First-principles data

| Crystal | Functional | Remark | Energy change on segregation from the lowest-energy site in bulk Cu (negative if energetically favourable) [eV] |
|---|---|---|---|
| GB diffusion of Mn in the Σ5 (310)[001] symmetric tilt GB of fcc Cu | r²SCAN | this method missed its lab check | -0.56 |